Calculated properties

At the r2SCAN+rVV10 level, the TaN/o-HfO2/TaN stack in short circuit ((001)-oriented Pca2_1 film, N-terminated (111) electrodes) (thickness: 8 cation planes, electrodes: TaN (B1) strained to the film, model: abrupt single-domain, P reference: cubic fluorite) (remark: not checked against measurements; an electrode reconstructed) shows an out-of-plane polarization at the film center normalized to the bulk value of 133 %.

At the r2SCAN+rVV10 level, a short-circuited Mo(110)/wurtzite GaN(0001)/Mo(110) capacitor (8 cation layers, mismatch taken up by straining the bcc Mo, abrupt interfaces, no domain walls) (remark: not checked against measurements; a band edge is near the Fermi level in r2SCAN+rVV10, so carriers may spill into the film) shows an out-of-plane polarization at the film center normalized to the bulk value of 102 %.

At the r2SCAN+rVV10 level, tetragonal-phase (P4mm) PbTiO3(001) with RuO2-terminated SrRuO3(001) top and bottom contacts shorted together (single-domain PbO-terminated slab at -3% biaxial misfit strain, 17 cation layers thick, cubic perovskite SrRuO3 constrained to the slab's in-plane lattice, abrupt contacts) (remark: not checked against measurements; carriers spilled into the film in r2SCAN+rVV10, so barriers and fields reflect a pinned band edge, not the interface) shows an out-of-plane polarization at the film center normalized to the bulk value of 90 %.

At the r2SCAN+rVV10 level, a ferroelectric Pca2_1 HfO2(001) film sandwiched between Mo(110) electrodes under short-circuit conditions (8 cation layers thick, bcc Mo strained to match the film, single domain with abrupt interfaces, polarization relative to cubic fluorite) (remark: not checked against measurements) shows an out-of-plane polarization at the film center normalized to the bulk value of 105 %.

According to r2SCAN+rVV10, a ferroelectric Pca2_1 Hf0.5Zr0.5O2(001) film sandwiched between Cu(111) electrodes under short-circuit conditions (8 cation layers thick, ordered alloy, fcc Cu strained to match the film, abrupt interfaces, single domain, polarization relative to cubic fluorite) (remark: not checked against measurements) has an out-of-plane polarization at the film center normalized to the bulk value of 113 %.

At the r2SCAN+rVV10 level, a RhAl(001)/PbTiO3(001)/RhAl(001) capacitor (P4mm film, Rh-terminated electrodes) under short-circuit boundary conditions (17 cation planes with TiO2 outermost, RhAl (structure type CsCl) strained to the film's in-plane cell, sharp-interface monodomain model) (remark: not checked against measurements; the electrode is strained by up to 7.8%; carriers spilled into the film in r2SCAN+rVV10, so barriers and fields reflect a pinned band edge, not the interface) shows an out-of-plane polarization at the film center normalized to the bulk value of 82 %.

At the r2SCAN+rVV10 level, the short-circuited WN/wz-GaN/WN heterostructure (W-terminated electrodes, all layers (0001)-oriented) (8 cation planes thick, NiAs-type WN strained to fit the film, single domain) (remark: not checked against measurements; an interface reacted; carriers spilled into the film in r2SCAN+rVV10, so barriers and fields reflect a pinned band edge, not the interface) shows an out-of-plane polarization at the film center normalized to the bulk value of 101 %.

According to r2SCAN+rVV10, a shorted capacitor of tetragonal (P4mm) PbTiO3 (001) between Pt(001) electrodes (17 cation planes thick, ending in TiO2, fcc Pt strained to fit the film, abrupt single-domain model, with Zr in place of all the outermost cations at its top interface, polarized away from the top interface) (remark: not checked against measurements) has an out-of-plane polarization at the film center normalized to the bulk value of 101 %.

According to r2SCAN+rVV10, a shorted capacitor of wurtzite Al0.67Sc0.33N (0001) on Ti-ended TiN(111) and under Ru(0001) (8 cation planes thick, ordered alloy with zigzag chains of the rarer cation, rock-salt TiN and hcp Ru strained to fit the film, abrupt single-domain model, polarized away from the top interface) (remark: not checked against measurements; the bottom electrode is strained by up to 5.6%) has an out-of-plane polarization at the film center normalized to the bulk value of 101 %.

At the r2SCAN+rVV10 level, a shorted capacitor of polar (Pca21) Hf0.5Zr0.5O2 (001) on W(110) and under Mo(110) (8 cation planes thick, ordered alloy, bcc W and bcc Mo strained to fit the film, abrupt single-domain model, polarization counted from cubic fluorite, polarized toward the top interface) (remark: not checked against measurements) shows an out-of-plane polarization at the film center normalized to the bulk value of 99 %.

According to r2SCAN+rVV10, the VN/o-ZrO2/VN stack in short circuit ((001)-oriented Pca2_1 film, N-terminated (111) electrodes) (thickness: 8 cation planes, electrodes: VN (B1) strained to the film, model: abrupt single-domain, P reference: cubic fluorite) (remark: not checked against measurements; the electrode is strained by up to 5.0%; an electrode reconstructed) has an out-of-plane polarization at the film center normalized to the bulk value of 116 %.

According to r2SCAN+rVV10, tetragonal-phase (P4mm) BaTiO3(001) with RuO2-terminated SrRuO3(001) top and bottom contacts shorted together (17 cation planes thick, ending in BaO, cubic perovskite SrRuO3 strained to fit the film, abrupt single-domain model, with Ca in place of all the outermost cations at its top interface, polarized toward the top interface) (remark: not checked against measurements) has an out-of-plane polarization at the film center normalized to the bulk value of 68 %.

According to r2SCAN+rVV10, tetragonal-phase (P4mm) PbZr0.5Ti0.5O3(001) with VO2-terminated SrVO3(001) top and bottom contacts shorted together (17 cation planes thick, ending in PbO, ordered alloy, cubic perovskite SrVO3 strained to fit the film, abrupt single-domain model) (remark: not checked against measurements; a band edge is near the Fermi level in r2SCAN+rVV10, so carriers may spill into the film) has an out-of-plane polarization at the film center normalized to the bulk value of 89 %.

At the r2SCAN+rVV10 level, a tetragonal PbTiO3(001) thin film (space group P4mm) with vanadium (001) top and bottom electrodes shorted together (16 cation planes thick, ending in TiO2 below and PbO above, bcc V strained to fit the film, abrupt single-domain model, polarized toward the top interface) (remark: not checked against measurements; the electrode is strained by up to 7.9%; carriers spilled into the film in r2SCAN+rVV10, so barriers and fields reflect a pinned band edge, not the interface) shows an out-of-plane polarization at the film center normalized to the bulk value of 105 %.

According to r2SCAN+rVV10, a shorted capacitor of polar (Pca21) Hf0.5Zr0.5O2 (111) between Ru(0001) electrodes (6 cation planes thick, ordered alloy, hcp Ru strained to fit the film, abrupt single-domain model, polarization counted from cubic fluorite, with W in place of all the outermost cations and 1 O added for each outermost cation at its top interface, polarized away from the top interface) (remark: not checked against measurements; the film became distorted at an interface) has an out-of-plane polarization at the film center normalized to the bulk value of 109 %.

At the r2SCAN+rVV10 level, a short-circuited Al(111)/wurtzite ZnO(0001)/Al(111) capacitor (8 cation planes thick, fcc Al strained to fit the film, single domain) (remark: not checked against measurements; an electrode reconstructed; an interface reacted; carriers spilled into the film in r2SCAN+rVV10, so barriers and fields reflect a pinned band edge, not the interface) shows an out-of-plane polarization at the film center normalized to the bulk value of 100 %.

According to r2SCAN+rVV10, a ferroelectric Pca2_1 Hf0.5Zr0.5O2(001) film sandwiched between Mo(110) electrodes under short-circuit conditions (6-cation-layer monodomain ordered-alloy film, abrupt interfaces, body-centered cubic molybdenum strained to match, cubic fluorite as the polarization reference) (remark: not checked against measurements; the film is so thin that its interfaces distort its middle) has an out-of-plane polarization at the film center normalized to the bulk value of 96 %.

According to r2SCAN+rVV10, a ferroelectric Pca2_1 HfO2(001) film sandwiched between Hf(0001) electrodes under short-circuit conditions (t = 8 cation layers, hcp Hf strained to film, monodomain, abrupt interfaces, P = 0 for cubic fluorite) (remark: not checked against measurements; the electrode is strained by up to 5.6%) has an out-of-plane polarization at the film center normalized to the bulk value of 109 %.

At the r2SCAN+rVV10 level, a wurtzite Al0.67Sc0.33N(0001) film sandwiched between Rh-terminated RhAl(001) electrodes under short-circuit conditions (RhAl of CsCl structure type constrained to the film's in-plane cell, ordered alloy 8 cationic layers thick with minority cations along zigzag chains, one domain, sharp interfaces) (remark: not checked against measurements; the electrode is strained by up to 5.3%) shows an out-of-plane polarization at the film center normalized to the bulk value of 94 %.

According to r2SCAN+rVV10, a shorted capacitor of wurtzite Al0.67Sc0.33N (0001) on Ti-ended TiN(111) and under Al(111) (8 cation planes thick, ordered alloy with zigzag chains of the rarer cation, rock-salt TiN and fcc Al strained to fit the film, abrupt single-domain model, polarized away from the top interface) (remark: not checked against measurements; the bottom electrode is strained by up to 5.6%; an electrode reconstructed) has an out-of-plane polarization at the film center normalized to the bulk value of 105 %.

At the r2SCAN+rVV10 level, an IrAl(001)/BaTiO3(001)/IrAl(001) capacitor (P4mm film, Ir-terminated electrodes) under short-circuit boundary conditions (17 cation planes with TiO2 outermost, IrAl (structure type CsCl) strained to the film's in-plane cell, sharp-interface monodomain model) (remark: not checked against measurements; the electrode is strained by up to 6.2%; carriers spilled into the film in r2SCAN+rVV10, so barriers and fields reflect a pinned band edge, not the interface) shows an out-of-plane polarization at the film center normalized to the bulk value of 80 %.

At the r2SCAN+rVV10 level, a short-circuited Al(111)/wurtzite Al0.67Sc0.33N(0001)/Al(111) capacitor (8 cation planes thick, ordered alloy with zigzag chains of the rarer cation, fcc Al strained to fit the film, abrupt single-domain model, with 1 N removed and 1 O added for each outermost cation at its top interface, polarized toward the top interface) (remark: not checked against measurements; an electrode reconstructed; carriers spilled into the film in r2SCAN+rVV10, so barriers and fields reflect a pinned band edge, not the interface) shows an out-of-plane polarization at the film center normalized to the bulk value of 93 %.

According to r2SCAN+rVV10, a shorted capacitor of polar (Pca21) Hf0.5Zr0.5O2 (111) between Ir(111) electrodes (6 cation planes thick, ordered alloy, fcc Ir strained to fit the film, abrupt single-domain model, polarization counted from cubic fluorite) (remark: not checked against measurements) has an out-of-plane polarization at the film center normalized to the bulk value of 106 %.

At the r2SCAN+rVV10 level, a shorted capacitor of wurtzite Al0.67Sc0.33N (0001) between Mo(110) electrodes (8 cation planes thick, ordered alloy with zigzag chains of the rarer cation, bcc Mo strained to fit the film, abrupt single-domain model, with 2/3 N added for each outermost cation at its top interface, polarized toward the top interface) (remark: not checked against measurements) shows an out-of-plane polarization at the film center normalized to the bulk value of 103 %.